- amorphous InGaZnO4 surface with 6.9 OH groups per nm², band of the symmetric Zn-O stretch of OH bonded to two Zn (one mode per cell) at the reacting site after the step O-H* + O-AlCl2* → (O)2AlCl* + HCl (earlier: AlCl3 monomer binds at O-H and loses Cl as HCl), 1.2 nm² cell: GGA-PBEsol (remark: one small patch, and a learned potential made the glass; other bonds also changed, which the equation doesn't show; the product may have lower forms) mean length of the bonds involved in the stretch 1.975 Å
- α-cristobalite SiO2(101) surface with 4.9 single silanol groups/nm², reaction O-H* + Nb(OEt)5 → O-Nb(OEt)4* + EtOH (first ligand exchange), 1.63 nm² cell: rev-vdW-DF2//r²SCAN+rVV10 (remark: r2SCAN+rVV10 missed its lab check on barriers) activation energy Ea measured from the adsorbed state 0.02 eV, barrier height measured from the separated reactants -1.43 eV, reverse activation barrier Ea,r with respect to the adsorbed products 0.33 eV, overall Ea (max. rise from any state to a later state, incl. desorption) 0.96 eV
- hexagonal La2O3 (P-3m1), Cr on La's site, net spin 4 μB at charge -1 and 5 μB at charge -2, in a metastable form at charge -1: HSE (remark: one charge is never the lowest (negative U); the spin is unsure; such values missed their lab check) Franck–Condon shift dFC in charge state -1, from the geometry of charge state -2 1.47 eV, Huang–Rhys factor in charge state -1, starting from the geometry of charge state -2 39, ħΩ (charge -1, -1/-2 configuration coordinate) 34 meV, Franck–Condon shift dFC in charge state -2, from the geometry of charge state -1 1.07 eV, Huang–Rhys factor in charge state -2, starting from the geometry of charge state -1 39, ħΩ (charge -2, -1/-2 configuration coordinate) 22 meV
- the reaction Ru(chd)(CO)3* → Ru(CO)3* + chd* on Al-terminated RuAl(100) precovered with 14.9 Al per nm², 1.61 nm² cell, chd: 1,3-cyclohexadiene: RPBE//rev-vdW-DF2 (remark: the layer is metastable; the clean surface's value is doubtful; DFT didn't follow the whole path; it binds differently on the clean surface) ΔΔE_TS (covered − clean, each vs. gas phase) 0.90 eV
- the reaction Si2H6* → 2 SiH3* on Ru(10-15) precovered with 2.4 Me-amd per nm², 1.69 nm² cell, Me-amd: N,N'-dimethylacetamidinate: harmonic transition-state theory on optB88-vdW//rev-vdW-DF2 (remark: the same calculation in rev-vdW-DF2 missed its lab check on clean surfaces' barriers; an adsorbate has partly split; an adsorbed state may be short-lived; it may split as it lands; the barrier may be far too high, as the path may not begin at the reactant's lowest pose; only an estimate, as no saddle converged) lg(k_fwd/s⁻¹) at 200 °C 6.5, lg(k_fwd/s⁻¹) at 300 °C 7.6, lg(k_fwd/s⁻¹) at 400 °C 8.4
- amorphous-phase Ga2O3, O atom (bonded to 3 Ga; 2.94 Å from the defect) at interstitial H (charge -1; as a hydroxyl; nearest metals Ga at 2.5 Å, Ga at 2.5 Å, Ga at 2.7 Å, Ga at 2.9 Å and Ga at 3.1 Å): HSE06 on r²SCAN geometries (remark: such values missed their lab check; a learned potential made the glass; metals trap two of the electrons) oxygen-17 quadrupolar coupling C_Q 6.46 MHz
- substitutional F at the O site in a-InGaZnO with In:Ga:Zn = 4:2:3, at an O site originally bonded to Ga at 1.89 Å, Ga at 1.92 Å, In at 2.29 Å, In at 2.30 Å: HSE06 (relaxed in HSE06) (remark: a learned potential made the glass; not checked against measurements; one site in one model) Fermi level, counted upwards from the conduction band minimum, at which the ion takes two electrons and parts into a neutral O vacancy and a distant ion (charge +1) 0.89 eV
- reaction Rh(acac)(cod)* + H* → Rh(cod)* + Hacac* on Rh(100), Hacac: acetylacetone (enol), acac: acetylacetonate, cod: 1,5-cyclooctadiene: RPBE//rev-vdW-DF2 (remark: the saddle is only one stage's, and another may be higher; DFT didn't follow the whole path) Ea relative to separately adsorbed reactants 0.90 eV
- aqueous reaction of water with the AlN model cluster Al(NH2)2(NH3)-NHAl(NH2)2(NH3) that breaks the Al–N bond, 3 further explicit waters, in pure water, hydrolysis: ωB97M-V/SMD//B3LYP-D4 (remark: this method missed its lab check; includes the metal's uptake of water; the metal may hold too few waters; forms with a further bridge, which can be much lower, were left out) Eel(reactant complex) − Eel(separated reactants) -291.5 kJ mol⁻¹, transition-state electronic energy for Al–N bond cleavage relative to separated reactants -252.8 kJ mol⁻¹, Eel(product complex) − Eel(separated reactants) -299.6 kJ mol⁻¹
- HfO2(-111) (monoclinic, clean surface), Ta atom (bonded to 5 N, and to O of the surface) of intact adsorbed Ta(NMe2)5, coverage 0.76 per nm²: r²SCAN ΔSCF on r²SCAN+rVV10 geometries (remark: not checked against measurements; partly dissociated, with a bond stretched by over 18%; less sure for a transition metal in a compound) Ta 4f7/2 core-level shift vs. Ta bonded to 5 N in gas-phase pentakis(dimethylamido)tantalum 1.01 eV, initial-state part of the Ta 4f7/2 shift (relative to Ta bonded to 5 N in gaseous Ta(NMe2)5) 1.96 eV, final-state (screening) part of the Ta 4f7/2 shift (relative to Ta bonded to 5 N in gaseous Ta(NMe2)5) -0.95 eV
- diamond-cubic Ge (Fd-3m, cubic), As_Ge-Va_Ge complex, at the measured lattice, charge -1, atom: Ge with 3 Ge at 2.50 to 2.51 Å, 2.0 Å from the defect: r²SCAN (remark: the ground state's spin is unsure) ground-state partial charge on germanium from Bader analysis 0.04 e, shift in the QTAIM atomic charge of Ge from its value in the defect-free crystal 0.04 e
- vitreous WO3, reaction W-O + H2O → W-OH + H-O of one molecule with one W-O bond, at one 1.69 Å bond picked as typical, with the attacked W bonded to 5 O, and the leaving O to 1 W, with the molecule beside it, before it reacts: r²SCAN+rVV10 (remark: a learned potential made the glass; its cells are open ones, with large voids) separation between the W under attack and the departing O 1.71 Å, separation between the W under attack and the incoming molecule's O 2.25 Å, r(O_mol···H_transferred) 0.97 Å, d(O_leaving–H_transferred) 2.41 Å
- amorphous Ga-Zn-O with Ga:Zn = 5:1, Ga atom (bonded to 4 O; 2.97 Å from the defect) at an O vacancy with one H 4.0 Å away (charge +1; as H on metal; the missing O was bonded to 3 Ga; the metals nearest to the vacant site are Ga at 1.7 Å, Ga at 2.1 Å, Ga at 2.4 Å, Ga at 3.0 Å and Ga at 3.4 Å): HSE06 on r²SCAN geometries (remark: such values missed their lab check; a learned potential made the glass; includes a lasting rearrangement of the glass) ⁷¹Ga quadrupolar coupling constant C_Q 41.9 MHz
- 6-atom iridium nucleus on the clean monoclinic ZrO2(-111) surface, unreacted with the surface: rev-vdW-DF2 (remark: the same calculation in r2SCAN+rVV10 missed its lab check) relative energy of the upright or heaped isomer with respect to the flat-lying isomer -0.03 eV
- Zn on Hf's site near the interface of amorphous HfO2 on amorphous InGaZnO4, 0.5 Å into the amorphous HfO2 from interface 2, at a site bonded to 8 O: r²SCAN (remark: one site in one model; a metastable level in HSE06; the glass itself may hold the carrier; the same calculation in HSE06 missed its lab check) Et − Ev (-1/-2), a-InGaZnO4 1.00 eV
- theta-Al2O3 (C2/m), F on O's site next to F on O's site, charge -1, spin 1/2, on the O site with 3 Al at a mean 1.83 Å and the O site with 3 Al at a mean 1.79 Å, about C1 symmetry, nucleus: Al with 5 O at 1.88 to 2.04 Å, 2.86 Å from the atom with the most spin: r²SCAN on HSE06 geometries (remark: the isotropic part lacks core polarization) a_iso(²⁷Al) 560 MHz, b(²⁷Al) = (A∥ − A_iso)/2 20.8 MHz
- bare TiO2 anatase (101) surface, F atom (bonded to Mo; F-Mo 1.83 Å; one of 2 alike) of intact adsorbed MoF6, coverage 0.86 per nm²: r²SCAN ΔSCF on r²SCAN+rVV10 geometries (remark: not checked against measurements; at best metastable, as a reacted form is lower) F 1s binding energy shift relative to F bonded to Mo in gas-phase MoF6 -2.42 eV, F 1s BE shift, initial-state part (reference: F bonded to Mo in gas-phase MoF6) -0.69 eV, final-state term of ΔBE(F 1s) vs. gas-phase MoF6 (reference F bonded to Mo) -1.73 eV
- a single Au adatom on Ti(0001) under 3% of biaxial tension: GGA-PBEsol shortest distance to an Ti atom at the most stable adsorption site 2.60 Å, adsorption height at the most stable site, measured from the clean surface's topmost atom 1.88 Å, absolute value of the Hirshfeld-projected spin moment on the adatom, most stable site 0.02 μB
- Zn at the Σ11 (332)[1-10] symmetric tilt grain boundary in fcc Cu, substituting for Cu, 3.34 solute atoms per nm²: LAK + Landauer transport (remark: the same calculation in r2SCAN missed its lab check on pure metals' clean boundaries; may not be converged) ΔγGB (specific resistance change from the clean GB) 0.005 fΩ m², AR 0.191 fΩ m², mean reflection coefficient for electrons 17.7 %, area-normalised Landauer conductance, G/A 0.9227 ×10¹⁵ S/m²
- amorphous Ga-Zn-O with Ga:Zn = 2:1, Ga atom (bonded to 4 O; 3.41 Å from the defect) at an O vacancy holding one H (charge +1; as H on metal; the missing O was bonded to 2 Ga and 1 Zn; nearest metals Ga at 1.8 Å, Zn at 2.1 Å, Ga at 2.7 Å, Ga at 3.6 Å and Ga at 3.6 Å): r²SCAN (remark: such values missed their lab check; a learned potential made the glass) ⁷¹Ga quadrupolar coupling constant C_Q -11.4 MHz, electric field gradient asymmetry parameter 0.56
- amorphous In-Ga-Zn oxide (In:Ga:Zn = 10:1:1), O atom (bonded to 4 In at 2.12 to 2.30 Å), defect-free, quenched sample 6: r²SCAN (remark: such values missed their lab check; a learned potential made the glass) oxygen-17 quadrupolar coupling C_Q -1.62 MHz, electric field gradient asymmetry parameter 0.56
- near-interface N_O in an a-SiO2/a-InGaZnO4 stack, 3.0 Å into the amorphous InGaZnO4 from interface 1, at a site bonded to 1 Ga + 1 In + 2 Zn: HISS (remark: one site in one model; a metastable level in HSE06; the glass itself may hold the carrier; includes a wider rearrangement of the stack; not converged with the cell's size; an unsure charge correction; its depth differs with its charge; the same calculation in HSE06 missed its lab check) Et − Ev (+4/+3), a-InGaZnO4 3.29 eV, Et − Ev (+3/+2), a-InGaZnO4 3.05 eV
- the gas-phase protolysis Ga(CH3)3 + CH3SH → Ga(CH3S)(CH3)2 + CH4: ωB97M-V//ωB97X-D3(BJ) transmission coefficient κ (Eckart tunneling, highest TS, 100 °C) 3.1, transmission coefficient κ (Eckart tunneling, highest TS, 200 °C) 2, transmission coefficient κ (Eckart tunneling, highest TS, 300 °C) 1.6, transmission coefficient κ (Eckart tunneling, highest TS, 400 °C) 1.4
- Ni36Al24C40 in amorphous form, melt-quenched: r²SCAN on PBEsol geometries (remark: some light atoms bonded to each other; not fully relaxed; a learned potential made the glass) electronic density of states at the Fermi energy 0.29 states/(eV atom)
- bare bixbyite Y2O3(111), reaction YCl3(CH3CN)2* + 3 H* (on O) → Y vacancy holding 3 H + YCl3(CH3CN)2(g) at a top Y atom (originally bonded to 5 O), 1.94 nm² cell: ωB97M-V//r²SCAN+rVV10 (remark: not checked against measurements; a state may be metastable) etch product desorption energy 6.44 eV
- beta-Si3N4, Rh_Si, charge -2, spin 3/2, about Cs symmetry, nucleus: N with 2 Si at 1.64 to 1.65 Å and 1 Rh at 2.00 Å, 2.0 Å from the atom with the most spin: r²SCAN on HSE06 geometries ¹⁴N NQCC -1.23 MHz, integrated spin magnetization in the atom's Voronoi volume 0.199 electrons
- surface-bound CH on the (100) facet of iridium, 1.19 nm² cell: rev-vdW-DF2 average formation energy per adsorbate with respect to CH4 and H2 gases, 10.1 adsorbates/nm² 0.70 eV, average formation energy per adsorbate with respect to CH4 and H2 gases, 11.8 adsorbates/nm² 0.88 eV, average formation energy per adsorbate with respect to CH4 and H2 gases, 13.4 adsorbates/nm² 1.04 eV
- monoclinic (P21/c) ZrO2 with Se on 3.12% of the anion sites, stress-free, Zr32O62Se2 cell: HSE06 on r²SCAN+rVV10 geometries (remark: not checked against measurements) ΔE relative to the polar Pca2_1 phase -69.6 meV per formula unit
- Mo(N(CH3)2)2 adsorbed on Mo/Si-terminated tetragonal MoSi2(110): rev-vdW-DF2 net QTAIM charge on the adsorbate -0.58 e, ΔWF on adsorption, 1.25 nm² per adsorbate -0.87 eV, highest unscaled harmonic adsorbate frequency ω_max 2989 cm^-1
- the second intermediate in the aqueous cleavage of the Si-Si bond of SiHF2-SiH3 (a cluster model of silicon) by F⁻ with NH4⁺, 3 further explicit waters, etchant at 1 mol/L, its parts already together, associative path; at this point: with the bond broken and a new group on the center: B3LYP-D4/C-PCM internuclear distance of the scissile Si–Si bond to the leaving group 6.003 Å, silicon–oxygen distance in the new bond 1.725 Å, entering group–reaction centre–leaving group bond angle 14 degrees
- clean (110) surface of tantalum, surface Ta atom (bonded to 10 Ta, and to 2 Cl and Mo of the adsorbate; 0.1 Å above the adsorbate-free surface's top heavy atom; one of 2 alike) beside intact adsorbed MoCl5, coverage 0.81 per nm²: r²SCAN on r²SCAN+rVV10 geometries (remark: at best metastable, as a reacted form is lower) initial-state Bader charge of Ta (no core hole) 0.32 e, atoms-in-molecules (AIM) charge on Ta with the core vacancy present and its charge counted -0.38 e
- Ti2CN (I41/amd, tetragonal), V_Ti–O complex, O next to 5 Ti, host C displaced off the lattice sites, including the vacancy's formation, O taken from O2 gas, removed Ti referred to the pure element: RPBE on rescaled r²SCAN geometries (remark: not checked against measurements) heat of solution without zero-point correction 2.09 eV, zero-point-corrected dissolution energy (zero-point term from r²SCAN) 2.12 eV